Computed values

Formula, Space group, System, observed, Method, Remark, Result
RuPtS4, No. 65, -, -, PBE, -, electronic density of states near the Fermi level (within about 0.2 eV) 0.888 states/eV per atom
cubic SrRuO3, -, -, "SrRuO3 (perovskite, Pnma): ordered moment = 1.4 μB (for Ru, neutron diffraction)", MS2, not the ground state, electronic density of states near the Fermi level (within about 0.2 eV) 0.223 states/eV per atom; spin polarization ratio near the Fermi energy -88.02 %; maximum local spin moment 1.369 μB
SrGeCO, No. 160, -, -, PBE, -, electronic density of states near the Fermi level (within about 0.2 eV) 1.312 states/eV per atom; average vF 1.529 10⁵ m/s
Nb2CN, No. 123, +1.5% uniaxial strain along [100], -, r2SCAN, -, electronic density of states near the Fermi level (within about 0.2 eV) 0.437 states/eV per atom; average vF 7.947 10⁵ m/s; E(ε) − E(0) 3.304 meV per atom; uniaxial stress (tension positive) 6.418 GPa
MoReS3Te, No. 156, -, -, vdW-DF-cx, -, electronic density of states near the Fermi level (within about 0.2 eV) 0.476 states/eV per atom
MgIrP2, No. 160, -, -, PBE, -, electronic density of states near the Fermi level (within about 0.2 eV) 0.494 states/eV per atom; average vF 5.047 10⁵ m/s
1T-PtSe2, -, +1.5% biaxial strain in the (0001) plane, -, rev-vdW-DF2, -, electronic density of states near the Fermi level (within about 0.2 eV) 0.254 states/eV per atom; average vF 4.544 10⁵ m/s; E(ε) − E(0) 5.002 meV per atom; mean biaxial stress (tension positive) 2.599 GPa
Al2B2N3Sb, No. 156, -, -, r2SCAN+D3(BJ), -, electronic density of states near the Fermi level (within about 0.2 eV) 0.085 states/eV per atom
MgRuAs2, No. 160, on the lattice of MgRuP2, -, PW91, -, electronic density of states near the Fermi level (within about 0.2 eV) 0.762 states/eV per atom; average vF 3.866 10⁵ m/s
VS2, -, "sheet, -0.75% uniaxial strain along a shortest lattice vector", -, PBEsol, -, "electronic density of states near the Fermi level (within about 0.2 eV) 0.568 states/eV per atom; spin polarization ratio near the Fermi energy -9.58 %; maximum local spin moment 0.672 μB; E(ε) − E(0) 0.604 meV per atom; σ2D (uniaxial, tensile positive) -0.732 N/m"
Ti5Al2C3 MAX phase, -, -3% biaxial strain in the (0001) plane, -, revTPSS, -, electronic density of states near the Fermi level (within about 0.2 eV) 0.371 states/eV per atom; E(ε) − E(0) 32.12 meV per atom; mean biaxial stress (tension positive) -12.88 GPa
WMoAgAl5, No. 123, "+3.6% biaxial strain in the (100) plane, other dimensions held", -, optB88-vdW, -, electronic density of states near the Fermi level (within about 0.2 eV) 0.225 states/eV per atom; E(ε) − E(0) 34.92 meV per atom; mean biaxial stress (tension positive) 9.035 GPa
TaMoSe2Te2, No. 156, -, -, r2SCAN+rVV10, -, electronic density of states near the Fermi level (within about 0.2 eV) 0.469 states/eV per atom
NbMoO5, No. 107, -, -, PBE, -, electronic density of states near the Fermi level (within about 0.2 eV) 0.292 states/eV per atom
Ni3Sn2Bi2, C2/m, +1.5% biaxial strain in the (001) plane, -, r2SCAN, -, electronic density of states near the Fermi level (within about 0.2 eV) 0.440 states/eV per atom; E(ε) − E(0) 3.435 meV per atom; mean biaxial stress (tension positive) 1.974 GPa
HfVP2, No. 44, -, -, PBE, -, electronic density of states near the Fermi level (within about 0.2 eV) 0.743 states/eV per atom; average vF 2.105 10⁵ m/s; spin polarization ratio near the Fermi energy -24.33 %; maximum local spin moment 0.365 μB